[DFT (r2SCAN)] Cr at the Σ5 (310)[001] symmetric tilt grain boundary in fcc Rh, one solute atom per 0.91 nm² (remark: this method missed its lab check): lowest segregation energy, referenced to a substitutional site in bulk Rh (negative values favour segregation) = -0.09 eV